## rhombohedral SrGaB2O6 (space group R-3, No. 148)
HSE results
formation energy: -2.2 eV/atom

## orthorhombic Ba3CdO4 (space group Cmmm, No. 65)
MACE-MPA-0 (machine-learned potential) results
formation energy: -2.2 eV/atom

## cubic ZrZnCoAl (space group F-43m, No. 216)
HSE results
formation energy: -0.3 eV/atom

## ScAuF4 (space group P4/mmm)
GGA-PBEsol results
formation energy: -2.5 eV/atom

## hexagonal TaZrCN (space group P6_3mc, No. 186)
r2SCAN+SOC results
formation energy: -1.2 eV/atom

## rhombohedral Al3B2NAs4 (space group R3m, No. 160)
SOGGA results
formation energy: -0.1 eV/atom

## orthorhombic AgRhPbS4 (space group Imma, No. 74)
GGA-PBEsol results
formation energy: -0.3 eV/atom

## trigonal HfRuBr6 (space group P-31m, No. 162)
LDA results
formation energy: -1.3 eV/atom